## monoclinic Cu2SnS3(010)/tetragonal Si3Ge(112) [diamond structure (110)] heterojunction
r²SCAN+rVV10 with HSE06 band edges results
valence band offset ΔEv (positive if lower in the substrate): -0.108 eV
conduction band offset ΔEc (positive if lower in the substrate): -0.330 eV

## cubic PbS(100)/cubic Ge(110) heterojunction, lattice match 2
r²SCAN+rVV10 with HSE06 band edges results
valence band offset ΔEv (positive if lower in the substrate): -0.155 eV
conduction band offset ΔEc (positive if lower in the substrate): -0.382 eV

## Fm-3m NaH(100) on Fd-3m Si(111), fit 3
r²SCAN+rVV10 with HSE06 band edges results
valence band offset ΔEv (positive if lower in the substrate): -1.41 eV
conduction band offset ΔEc (positive if lower in the substrate): 2.37 eV

## orthorhombic OsP2(101)/tetragonal Cu2CdSiTe4(001) heterojunction
r²SCAN+rVV10 with HSE06 band edges results
valence band offset ΔEv (positive if lower in the substrate): -0.219 eV
conduction band offset ΔEc (positive if lower in the substrate): 0.0179 eV

## orthorhombic RuSb2(110)/cubic CaF2(110) heterojunction, lattice match 3
r²SCAN+rVV10 with HSE06 band edges results
valence band offset ΔEv (positive if lower in the substrate): 4.92 eV
conduction band offset ΔEc (positive if lower in the substrate): -4.05 eV

## tetragonal Ba4As2O(001)/monoclinic ZnSiO3(110) heterojunction
r²SCAN+rVV10 with HSE06 band edges results
valence band offset ΔEv (positive if lower in the substrate): 4.79 eV
conduction band offset ΔEc (positive if lower in the substrate): 0.376 eV

## orthorhombic SiSe2(110)/tetragonal KAlF4(001) heterojunction
r²SCAN+rVV10 with HSE06 band edges results
valence band offset ΔEv (positive if lower in the substrate): 2.33 eV
conduction band offset ΔEc (positive if lower in the substrate): -4.71 eV

## orthorhombic FeP2(010)/cubic BeTe(110) heterojunction, lattice match 2
r²SCAN+rVV10 with HSE06 band edges results
valence band offset ΔEv (positive if lower in the substrate): -0.303 eV
conduction band offset ΔEc (positive if lower in the substrate): -1.07 eV

## rhombohedral KSmS2(10-14)/monoclinic SrBiO3(10-1) heterojunction
r²SCAN+rVV10 with HSE06 band edges results
remark: 4f levels left out
valence band offset ΔEv (positive if lower in the substrate): -0.0321 eV
conduction band offset ΔEc (positive if lower in the substrate): 1.97 eV

## P-4m2 AlInP2(112) [zincblende (110)] on Pnma SrTa2O6(100)
r²SCAN+rVV10 with HSE06 band edges results
valence band offset ΔEv (positive if lower in the substrate): 4.12 eV
conduction band offset ΔEc (positive if lower in the substrate): 1.51 eV

## P-3m1 HfS2(0001) on Pnma GeS(100)
r²SCAN+rVV10 with HSE06 band edges results
valence band offset ΔEv (positive if lower in the substrate): -1.25 eV
conduction band offset ΔEc (positive if lower in the substrate): -1.09 eV

## P4/nmm BaHfN2(001) on C2/m Ga2O3(100)
r²SCAN+rVV10 with HSE06 band edges results
valence band offset ΔEv (positive if lower in the substrate): 2.71 eV
conduction band offset ΔEc (positive if lower in the substrate): 0.681 eV